First-principles data

[BEEF-vdW] Au2In2CuSb [R3m]: density of electronic states g(E) within roughly 0.2 eV on either side of the Fermi level = 0.370 states/eV per atom
[MS-B86bl] Mg5Co [P4/mmm]: density of electronic states g(E) within roughly 0.2 eV on either side of the Fermi level = 0.435 states/eV per atom
[DFT (r2SCAN)] Au2InZn3 [P-4m2] (remark: doubtful): density of electronic states g(E) within roughly 0.2 eV on either side of the Fermi level = 0.309 states/eV per atom
[DFT (r2SCAN)] Hf5Te [C2/m]: density of electronic states g(E) within roughly 0.2 eV on either side of the Fermi level = 0.732 states/eV per atom
[r2SCAN+SOC] Au2CuZn4 [R-3m]: density of electronic states g(E) within roughly 0.2 eV on either side of the Fermi level = 0.264 states/eV per atom
[WC] VRh2Ir [Ama2]: density of electronic states g(E) within roughly 0.2 eV on either side of the Fermi level = 0.547 states/eV per atom
[N12] Ga4NP2Bi [Pmm2]: density of electronic states g(E) within roughly 0.2 eV on either side of the Fermi level = 0.245 states/eV per atom
[hybrid DFT (HSE06)] tantalum arsenide [R3m]: density of electronic states g(E) within roughly 0.2 eV on either side of the Fermi level = 0.343 states/eV per atom, ⟨vF⟩ = 3.907 10⁵ m/s
[HISS] Nb2WB6 [R-3m]: density of electronic states g(E) within roughly 0.2 eV on either side of the Fermi level = 0.312 states/eV per atom
[WC] BaLaCd2Sn2 [P-3m1], using the BaLaAu2Sn2 cell parameters: density of electronic states g(E) within roughly 0.2 eV on either side of the Fermi level = 0.513 states/eV per atom
[hybrid DFT (HSE06)] Pt2AgAu [P2/m], +2% biaxial (001) strain at constant perpendicular cell length: density of electronic states g(E) within roughly 0.2 eV on either side of the Fermi level = 0.359 states/eV per atom, ⟨vF⟩ = 8.113 10⁵ m/s, E(ε) − E(0) = 17.29 meV atom⁻¹, ⟨σ∥⟩ (tension positive) = 7.890 GPa
[hybrid DFT (HSE06)] LuMn2Sb2 [P-3m1]: density of electronic states g(E) within roughly 0.2 eV on either side of the Fermi level = 0.413 states/eV per atom, largest local magnetic moment (spin contribution) = 4.341 Bohr magnetons